| crystal | space group | case | theory | oxygen adsorption energy predicted by a machine-learning interatomic potential on a structure optimised by the potential rather than by DFT [eV] |
|---|---|---|---|---|
| monoclinic Ni<sub>7</sub>Fe<sub>5</sub>(312) | C2/m | slab: large | learned potential, on a structure that it relaxed and DFT didn't | -0.405 |